DFT results

Task: estimate the LDA result for 1T-VS2 [P-3m1].
Answer: K_0 67 GPa

Task: estimate the LDA result for ZnS2C2Se6F6 [R-3].
Answer: average DOS within approximately ±0.4 eV of the Fermi level 0.144 states/eV per atom

Task: estimate the r2SCAN result for CaTiSeO6 [P312] (lattice parameters set to CaGeSeO6 values).
Answer: K_0 141 GPa

Task: estimate the r2SCAN result for LiNaTa2Se6 [Amm2].
Answer: formation energy -0.85 eV atom⁻¹

Task: estimate the PBEsol result for GdAu2Pb [Fm-3m].
Answer: calculated density 14.27 g/cm^3, mean distance to the closest neighbouring atom 3.060 angstrom, a-axis lattice constant 7.067 angstrom and mean distance between the lead site and the 8 closest atoms 3.060 angstrom

Task: estimate the PBEsol+SOC result for Ni3Au [P6_3/mmc] (lattice parameters set to Ni3In values).
Answer: net spin moment 0.39 Bohr magnetons per atom
In the lab, unstrained Ni0.75Au0.25 (alloy, Fm-3m) shows a saturation moment per atom of 0.32 μB (quenched solid solution, from saturation magnetisation extrapolated to 0 K).

Q: What does DD-r2SCANH give for C18H4Cl4N4S4 [P-1] (at p = 0.5 GPa) (remark: doubtful: the k-mesh, or the interpolation on it, may be too coarse)?
A: The computed lowest direct bandgap is 2.405 eV.

Task: estimate the r2SCAN result for Au2HgSnS2Te2 [Fmm2] (lattice parameters set to Ag2HgSnS2Te2 values).
Answer: computed band gap 0.00 eV